| crystal | symmetry | case | theory | remark | relative energy vs. the Cm ordering with 44% heteroatomic pairs [meV per atom] |
|---|---|---|---|---|---|
| ordered InSe1.25S0.75 | No. 8 | Cm ordering, 33% unlike pairs | MACE-MPA-0+D3(BJ) (machine-learned potential) | - | 0.177 |
| Zr2HfS2Te3Se | No. 8 | Cm ordering, 38% unlike pairs | HISS | doubtful: it includes the strain energy of another functional's geometry | -2.639 |
| B2SbAs | No. 8 | Cm ordering, 50% unlike pairs | PET-MAD-S 1.6 (machine-learned potential) | - | -4.626 |
| ordered ZnS0.5Se0.5 | No. 8 | - | PET-OMat-S (machine-learned potential) | - | 1.132 |
| AlGa2P3 | No. 8 | Cm ordering, 50% unlike pairs | PET-OMat-S (machine-learned potential) | - | 0.221 |
| Ni5CuAg2Ru4 | No. 8 | Cm ordering, 22% unlike pairs | DFT-HSE06 | doubtful: it includes the strain energy of another functional's geometry | -0.988 |